First-principles data

formula; space group; system; functional; remark; result
orthorhombic CuGeO3; Pmma; -; N12; not the ground state; theoretical gap between filled and empty levels 0.000 eV
CaIr2B2; -; (010) film, about 9 Å thick; BLYP; -; density of states within about 0.2 eV of the Fermi level 0.408 states/eV per atom
MgBe2S3; Cc, #9; Se replacing S (Se_{S}) (next to 2 Be), 1 out of 18; hybrid DFT (HSE06); -; "theoretical widest gap near the Fermi level 4.050 eV; theoretical gap between filled and empty levels 4.050 eV"
HfSe3; -; 2D form; DFT (PBEsol); -; electron affinity 5.1 eV
(0001)-oriented RuPt2Al4 surface; R-3m, #166; t_film = 13.7 Å; hybrid DFT (HSE06); -; work function 4.8 eV
(110)-oriented Ca4Ga2N surface; I41/amd, #141; t_film = 8.4 Å; DFT (r2SCAN); -; surface energy 0.9 J/m²
(11-20)-oriented MgIn6Sn2 surface; P-3m1, #164; t_film = 7.8 Å; hybrid DFT (HSE06); -; work function 3.9 eV
ScGeBiTe4; R3m, #160; 2D form, 2 ML; rev-vdW-DF2; -; "mean distance to the nearest neighbour 2.965 Å; height between the outermost atoms 24.57 Å; mean spacing of the layers 13.85 Å"
BaZnP; -; (010) thin film, film thickness ~12 Å, plane indexed on the ordered lattice, Cd replacing the outermost Zn atoms; DFT (PBEsol); -; "mean distance to the nearest neighbour 2.703 Å; height between the outermost atoms 10.94 Å; distance from a replaced site to the nearest atom of the rest of the film 2.733 Å"
MgV4S8; F-43m, #216; -; PBEsol+SOC; -; net moment 0.5 μB per atom
Ba2IrAgC; P4/mmm, #123; neutral C vacancy defect (v_{C}), relative to the pure elements, supercell of 30 atoms; DFT (LDA); -; defect formation energy 0.9 eV
(001)-oriented ordered Ge0.4Si0.6 surface; C2/c, #15; 15.5 Å slab, dangling bonds saturated with H; DFT (r2SCAN); -; theoretical smallest direct gap 1.491 eV
NaSrBO3; C2/m, #12; -; hybrid DFT (HSE06); -; theoretical band gap 5.5 eV
(11-20)-oriented BaMgCu2 surface; R-3m, #166; t_film = 4.5 Å; HSE12s; doubtful: it includes the strain energy of another functional's geometry; surface energy 0.6 J/m²
(11-20)-oriented CaAu2Al surface; R-3m, #166; t_film = 8.9 Å; hybrid DFT (HSE06); doubtful; density of states within about 0.2 eV of the Fermi level 0.528 states/eV per atom
(100)-oriented Y2Pt2In surface; P4/mbm, #127; t_film = 15.4 Å; WC; doubtful: it includes the strain energy of another functional's geometry; surface energy 1.6 J/m²
In2Ga3PAs4; Cm, #8; Sn replacing In (Sn_{In}) (next to 3 As and 1 P), 1 out of 6; WC; doubtful: it includes the strain energy of another functional's geometry; substitution energy 0.9 eV
Ca2Pt4AgGa3; P-4m2, #115; neutral Ga vacancy defect (v_{Ga}) (8-fold site), relative to the pure elements, supercell of 30 atoms; MS-B86bl; doubtful: it includes the strain energy of another functional's geometry; defect formation energy 1.8 eV
PbFe2HfO6; Pmn21, #31; -; r2SCAN+rVV10; not the ground state; volume 11 Å³ per atom
HfTa3C2; C2/m; -; DFT (r2SCAN); -; density of states within about 0.4 eV of the Fermi level 0.452 states/eV per atom
(110)-oriented Ba2AuSb surface; Fm-3m, #225; t_film = 5.7 Å; HISS; -; theoretical smallest direct gap 1.220 eV
Ag5Al3; P-4m2, #115; Si replacing Al (Si_{Al}) (next to 8 Ag and 4 Al), 1 out of 12; r2SCAN-L; -; density of states within about 0.4 eV of the Fermi level 0.294 states/eV per atom
La3Ru2Sn7; P2/m, #10; neutral antisite Sn on the Ru sublattice (Sn_{Ru}), 24-atom simulation cell; DFT (PBEsol); -; density of states within about 0.4 eV of the Fermi level 0.555 states/eV per atom
WRh6Sn; P4/mmm, #123; Mo replacing W (Mo_{W}), 1 out of 4; DFT (r2SCAN); -; "lattice constant a 3.872 Å; lattice constant c 7.780 Å; mean distance from the doped site to its 12 nearest neighbours 2.695 Å; change in volume per atom -0.049 %"